When NiAl2O4 (I41/amd, No. 141) is calculated with LDA+SOC, the mean density of states in a window of roughly ±0.4 eV centred on EF is 0.447 states/eV per atom, the maximum spin magnetic moment on a single atom is 1.532 Bohr magnetons and the max. abs. orbital moment on a single atom is 0.260 Bohr magnetons. We ran PBEsol on Bi incorporated on the Ti sublattice (Bi_{Ti}) in Ti3Ni4 (R-3, No. 148) (1 in every 12 substituted) (remark: doubtful: the cells may differ in a second way, such as a distortion that only some of them made, so their differences needn't come from the stated change) and found that its mean density of states in a window of roughly ±0.4 eV centred on EF is 0.751 states/eV per atom. When Sc incorporated on the Cr sublattice (Sc_{Cr}) (12-fold site) in Cr23C6 (Fm-3m, No. 225) (1 in every 23 substituted) is calculated with PBEsol, the mean density of states in a window of roughly ±0.4 eV centred on EF is 0.859 states/eV per atom. When a neutral W vacancy (site 1 of 2) in W3MoSi8 (Cmmm) (24-atom cell) is calculated with r2SCAN, the mean density of states in a window of roughly ±0.4 eV centred on EF is 0.185 states/eV per atom. When Hf6O (R-3, No. 148) is calculated with HSE12s, the mean density of states in a window of roughly ±0.4 eV centred on EF is 0.374 states/eV per atom. When PtAgBi6 (R-3, No. 148) is calculated with revTPSS (remark: doubtful), the mean density of states in a window of roughly ±0.4 eV centred on EF is 0.493 states/eV per atom. We ran HSEsol on C substituting for P in BaIrP (P213) (1 in 16) and found that its mean density of states in a window of roughly ±0.4 eV centred on EF is 0.285 states/eV per atom. When KNaCuS2 (Cmc21, No. 36) is calculated with HISS, the mean density of states in a window of roughly ±0.4 eV centred on EF is 0.344 states/eV per atom. When Si incorporated on the As sublattice (Si_{As}) (site 1 of 2) in SrLaAs2O8 (I-4, No. 82) (1 in every 4 substituted) is calculated with PBEsol, the mean density of states in a window of roughly ±0.4 eV centred on EF is 0.740 states/eV per atom. We ran rVV10 on Bi incorporated on the Mo sublattice (Bi_{Mo}) (3-fold site) in MoReS3Te (Pm, No. 6) (1 in every 4 substituted) and found that its mean density of states in a window of roughly ±0.4 eV centred on EF is 0.447 states/eV per atom. We ran BEEF-vdW on TaMo3 (P4/nmm) and found that its mean density of states in a window of roughly ±0.4 eV centred on EF is 0.497 states/eV per atom. When IrSn2 (Fm-3m) is calculated with WC, the mean density of states in a window of roughly ±0.4 eV centred on EF is 0.443 states/eV per atom. When S incorporated on the Te sublattice (S_{Te}) (4-fold site) in Sc3Te4 (Pbam, No. 55) (1 in every 16 substituted) is calculated with OFR2, the mean density of states in a window of roughly ±0.4 eV centred on EF is 0.412 states/eV per atom. When ScAgAl (P-62c, No. 190) is calculated with rMS-RPBEl, the mean density of states in a window of roughly ±0.4 eV centred on EF is 0.455 states/eV per atom. We ran PBEsol on Fe incorporated on the Ru sublattice (Fe_{Ru}) (next to 8 Al, 1 Ni and 5 Ru) in TaRu3Ni3Al5 (P4mm, No. 99) (1 in every 12 substituted) and found that its mean density of states in a window of roughly ±0.4 eV centred on EF is 0.565 states/eV per atom. When a neutral missing Cu atom (v_{Cu}) in Cu2ZnAlTe4 (I-42m, No. 121) (cell size N_atoms = 32) is calculated with PBEsol, the mean density of states in a window of roughly ±0.4 eV centred on EF is 0.512 states/eV per atom. We ran r2SCAN on a neutral Y vacancy (next to 2 Ge, 1 S and 3 Se) in Y6Ge2Se3S (P-1) (36-atom cell) and found that its mean density of states in a window of roughly ±0.4 eV centred on EF is 0.239 states/eV per atom. We ran r2SCAN on D022 NbPd3 (I4/mmm, No. 139) and found that its mean density of states in a window of roughly ±0.4 eV centred on EF is 0.476 states/eV per atom. We ran PBEsol+SOC on MnIr3Al2 (P4/mmm, No. 123) and found that its mean density of states in a window of roughly ±0.4 eV centred on EF is 0.433 states/eV per atom, its maximum spin magnetic moment on a single atom is 3.373 Bohr magnetons and its max. abs. orbital moment on a single atom is 0.049 Bohr magnetons. We ran HISS on Hf4Nb2C3N3 (P2/m, No. 10) and found that its mean density of states in a window of roughly ±0.4 eV centred on EF is 0.219 states/eV per atom. We ran PBEsol on a neutral missing Sc atom (v_{Sc}) (next to 5 As and 1 Se) in Sc5As4Se (I4/m, No. 87) (cell size N_atoms = 30) and found that its mean density of states in a window of roughly ±0.4 eV centred on EF is 0.205 states/eV per atom. When Zr incorporated on the Ti sublattice (Zr_{Ti}) in K2TiSnO6 (P4mm, No. 99) (1 in every 4 substituted) is calculated with LDA, the mean density of states in a window of roughly ±0.4 eV centred on EF is 0.971 states/eV per atom, the total spin magnetic moment of the cell is 0.000 Bohr magnetons and the maximum spin magnetic moment on a single atom is 0.000 Bohr magnetons. We ran BEEF-vdW on neutral Mg on the Nb site (Mg_{Nb}) in MgNbPd6 (P4/mmm, No. 123) (cell size N_atoms = 32) and found that its mean density of states in a window of roughly ±0.4 eV centred on EF is 0.679 states/eV per atom. We ran r2SCAN on Ni6AuCu2Sn3 (I4/mmm, No. 139) and found that its mean density of states in a window of roughly ±0.4 eV centred on EF is 0.540 states/eV per atom.